First-principles data

crystal & space group & system & functional & remark & ionisation energy [eV] \\
\hline
SiP$_2$ & - & Ge incorporated on the P sublattice (Ge$_{P}$) (site 2 of 4) in a sheet, 1 of 32 replaced & DFT (PBEsol) & - & 5.08 \\
Y2NiZnO6 & R-3 & (11-20) surface, 10.9 Å film & r2SCAN+rVV10 & - & 6.64 \\
Cs$_2$Y$_2$S$_3$Te(11$\bar{2}$0) slab & P3m1 & slab thickness = 10.3 Å & vdW-DF2 & - & 3.91 \\
InGa$_5$Te$_3$Se$_3$ & - & neutral Se-on-Te antisite (Se$_{Te}$) (site 1 of 3) in a sheet, 36-atom host supercell & r2SCAN meta-GGA & - & 5.56 \\
Cd$_4$ZnSe$_2$Te$_3$(11$\bar{2}$0) slab & R3m & slab thickness = 6.6 Å & HSE06 hybrid DFT & - & 5.93 \\
AlB$_5$N$_6$(100) slab & C2 & slab thickness = 4.0 Å & HISS & - & 7.95 \\
Ga3AlAs4 & P3m1 & (11-20) surface, 6.0 Å film & r2SCAN meta-GGA & - & 5.62 \\
CaYCuTe$_3$(010) slab & P2$_1$/m & slab thickness = 4.2 Å & r2SCAN meta-GGA & - & 5.15 \\
wurtzite InN & P63mc & (10-10) surface, 6.1 Å film & r2SCAN meta-GGA & - & 5.27 \\
TiCl$_3$ & C2/c & sheet, 1-layer-thick film & HSE12s & doubtful: this k-mesh is coarse for a metal & 7.73 \\
PbO$_2$(110) slab & I4/m & slab thickness = 15.9 Å & vdW-DF & - & 7.63 \\
WSTe & Pmma & sheet, 1 layer & rVV10 & - & 5.08 \\
Ti$_2$Pt$_3$Se$_{10}$ & C2/m & sheet, 2-layer & HSE06+D3(BJ) & - & 5.49 \\
HfWO$_4$(110) slab & I4$_1$md & slab thickness = 9.6 Å & r2SCAN+D3(BJ)-ATM & - & 4.35 \\
V$_2$CdBr$_6$ & - & neutral vacancy on the Br sublattice (v$_{Br}$) (next to 1 Cd and 2 V) in a sheet, 27-atom host supercell & HSE06+SOC & not the ground state; doubtful & 6.56 \\
CdHg$_2$Te$_3$(100) slab & I$\bar{4}$m2 & slab thickness = 4.6 Å & HSE06 hybrid DFT & - & 5.59 \\
BaScIrO6 & P312 & (11-20) surface, 5.3 Å film & r2SCAN meta-GGA & - & 6.21 \\
YInI$_6$ & - & neutral vacancy on the I sublattice (V$_{I}$) in a sheet, 32-atom host supercell & r2SCAN meta-GGA & - & 5.30 \\
LaCu$_2$InO$_4$(11$\bar{2}$0) slab & P$\bar{3}$m1 & slab thickness = 5.4 Å & HSE06 hybrid DFT & - & 4.81 \\
YAlN$_2$(010) slab & Pna2$_1$ & slab thickness = 7.0 Å & HSE06 hybrid DFT & - & 4.55 \\
HfTiSe$_4$(110) slab & Imma & slab thickness = 7.7 Å & GAM & - & 5.24 \\
Pb$_3$Sn$_2$SeTe$_4$(100) slab & I4/mmm & slab thickness = 8.9 Å & r2SCAN meta-GGA & - & 4.61 \\
InCrS$_3$ & Cmc2$_1$ & sheet, 2-layer & rVV10 & - & 6.08 \\
InGa$_2$P$_3$(100) slab & C2 & slab thickness = 11.8 Å & WC & - & 5.17 \\
RbAgHgTe2 & C2/m & (100) surface, 6.9 Å film & HSE06 hybrid DFT & - & 4.36 \\
Ga$_2$SeS & Imm2 & sheet, 1-layer-thick film & rev-vdW-DF2 & - & 6.20 \\
CaPb$_2$Br$_6$ & C2/m & sheet, 1-layer-thick film & DFT-LDA & - & 7.15 \\
LiCrGe$_2$O$_6$(001) slab & C2/c & slab thickness = 10.2 Å & HSE06 hybrid DFT & - & 7.12 \\
MgVI4 & P2/m & sheet, 2 layers & r2SCAN meta-GGA & - & 5.34 \\
TiGeO$_4$(110) slab & C2/m & slab thickness = 3.5 Å & r2SCAN meta-GGA & - & 8.07 \\
MgHgS$_2$(11$\bar{2}$0) slab & R$\bar{3}$m & slab thickness = 3.9 Å & r2SCAN meta-GGA & - & 6.45 \\
SrOsO$_3$(001) slab & C2/m & slab thickness = 16.4 Å & MS-B86bl & - & 3.92 \\